{"formula": "Ce-alloyed SrHfO3 perovskite with 1 Ce on the Hf sublattice per 8 formula units", "case": "stress-free, space group P-1, pseudocubic axes a ≤ b ≤ c, single domain at 0 K and fixed strain", "xc": "DFT-LDA", "remark": "the same calculation in r2SCAN+rVV10 missed its lab check", "smallest principal value of the zero-frequency dielectric tensor": 26.3, "median eigenvalue of the static permittivity tensor ε_s": 27.2, "largest principal static dielectric constant": 33.9}
{"formula": "(Bi, Sc) co-substituted perovskite CaTiO3 (4 Bi on Ca sites and 4 Sc on Ti sites per 8 formula units)", "case": "one quasi-random cell, stress-free, space group Cc, pseudocubic axes a ≤ b ≤ c, single domain at 0 K and fixed strain", "xc": "DFT (PBEsol)", "remark": "the same calculation in r2SCAN+rVV10 missed its lab check; the perovskite cell's tilts and polarity may come from its cation order; the cell is polar, so this may be a frozen ferroelectric's response; r2SCAN+rVV10 overestimates undoped CaTiO3's permittivity", "smallest principal value of the zero-frequency dielectric tensor": 36.8, "median eigenvalue of the static permittivity tensor ε_s": 45.3, "largest principal static dielectric constant": 51.1}
{"formula": "Ba-alloyed SrTiO3 perovskite with 4 Ba on the Sr sublattice per 8 formula units", "case": "one quasi-random cell, (110) film at -2% biaxial strain, space group Ama2, pseudocubic axes a ≤ b, single domain at 0 K and fixed strain", "xc": "DFT-LDA", "remark": "the same calculation in r2SCAN+rVV10 missed its lab check; for one orientation of the dopants; the cell is polar, so this may be a frozen ferroelectric's response; omits the quantum motion that keeps real SrTiO3 non-polar", "smallest principal value of the zero-frequency dielectric tensor": 107, "median eigenvalue of the static permittivity tensor ε_s": 129, "largest principal static dielectric constant": 136}
{"formula": "rutile TiO2 codoped with 1 Y_Ti and 1 P_Ti per 16 f.u.", "case": "lowest arrangement found, stress-free, space group P1, the ideal rutile cell's axes a ≤ b, single domain at 0 K and fixed strain", "xc": "DFT (PBEsol)", "remark": "the same calculation in r2SCAN+rVV10 missed its lab check; the rutile cell can't hold a distortion that may lower it; the cell is polar, so this may be a frozen ferroelectric's response; undoped rutile TiO2 comes out much too soft", "smallest principal value of the zero-frequency dielectric tensor": 90.5, "median eigenvalue of the static permittivity tensor ε_s": 213, "largest principal static dielectric constant": 313}
{"formula": "a (110) superlattice of perovskite SrTiO3 and SrHfO3", "case": "3 and 1 cation planes in turn, stress-free, space group P21, pseudocubic axes a ≤ b, single domain at 0 K and fixed strain", "xc": "r²SCAN+rVV10 with PBEsol's Born charges and ε∞", "remark": "this method missed its lab check; the cell is polar, so this may be a frozen ferroelectric's response; omits the quantum motion that keeps real SrTiO3 non-polar", "smallest principal value of the zero-frequency dielectric tensor": 40.2, "median eigenvalue of the static permittivity tensor ε_s": 77.3, "largest principal static dielectric constant": 117}
{"formula": "Zr-site co-substituted SrZrO3 perovskite (1 Y + 1 Nb, 8-f.u. cell)", "case": "lowest arrangement found, stress-free, space group P-1, pseudocubic axes a ≤ b ≤ c, single domain at 0 K and fixed strain", "xc": "DFT (PBEsol)", "remark": "the same calculation in r2SCAN+rVV10 missed its lab check", "smallest principal value of the zero-frequency dielectric tensor": 35.2, "median eigenvalue of the static permittivity tensor ε_s": 63.0, "largest principal static dielectric constant": 72.6}
{"formula": "perovskite-phase SrZrO3 with 1 gallium substituted for zirconium and 1 hydrogen interstitial for every 8 formula units", "case": "lowest arrangement found, stress-free, space group P1, pseudocubic axes a ≤ b ≤ c, single domain at 0 K and fixed strain", "xc": "r²SCAN+rVV10 with PBEsol's Born charges and ε∞", "remark": "this method missed its lab check; the cell is polar, so this may be a frozen ferroelectric's response", "smallest principal value of the zero-frequency dielectric tensor": 27.6, "median eigenvalue of the static permittivity tensor ε_s": 30.0, "largest principal static dielectric constant": 38.7}
{"formula": "(Al, F) co-substituted perovskite SrZrO3 (1 Al on Zr sites and 1 F on O sites per 8 formula units)", "case": "lowest arrangement found, stress-free, space group P1, pseudocubic axes a ≤ b ≤ c, single domain at 0 K and fixed strain", "xc": "r²SCAN+rVV10 with PBEsol's Born charges and ε∞", "remark": "this method missed its lab check; the cell is polar, so this may be a frozen ferroelectric's response", "smallest principal value of the zero-frequency dielectric tensor": 27.2, "median eigenvalue of the static permittivity tensor ε_s": 29.4, "largest principal static dielectric constant": 43.6}
{"formula": "anatase-type TiO2 with Ti-site co-doping by 1 La and 1 V per 16 formula units", "case": "lowest arrangement found, stress-free, space group P1, the ideal anatase cell's axes a ≤ b, single domain at 0 K and fixed strain", "xc": "DFT-LDA", "remark": "the same calculation in r2SCAN+rVV10 missed its lab check; the cell is polar, so this may be a frozen ferroelectric's response", "smallest principal value of the zero-frequency dielectric tensor": 27.7, "median eigenvalue of the static permittivity tensor ε_s": 40.7, "largest principal static dielectric constant": 115}